Calculated properties

compound; space group; system; functional; remark; result
Ca₆Ni₃PdRh₂; Immm, no. 71; -; DFT (r2SCAN); -; calculated band gap 0.00 eV
Pb₂Nb₂O₇; C2/m, no. 12; -; DFT (r2SCAN); -; mean distance from the Pb site to its 4 nearest neighbours 2.403 Å
NiSc; Cmcm, no. 63; -; SevenNet-l3i5 (machine-learned potential); without LO-TO splitting; highest zone-center phonon frequency 201 cm⁻¹
Cd₂HgSeTe₂; Cm, no. 8; [001], [010] shear strain component = +3.38%; DFT (r2SCAN); -; lowest optical phonon at the zone centre (negative if imaginary) 25.35 cm⁻¹
BaSrS₂O₈; R3̄, no. 148; -; MACE-MPA-0+D3(BJ) (machine-learned potential); -; volume 14.8 Å³ per atom
lead zirconate titanate 50/50; Cm, no. 8; -; HISS; -; "transverse speed of sound in a polycrystal 2.425 km/s; elastic Debye temperature 339.3 K"
ZnCd₂Se₃; I2₁2₁2₁, no. 24; -; Stillinger-Weber (force field); -; energy of mixing from ZnSe and CdSe in the P6222 structure 10.92 meV/atom
CoBi2O6; P-31m; -; DFT (r2SCAN); -; lowest optical phonon at the zone centre (negative if imaginary) 27.06 cm⁻¹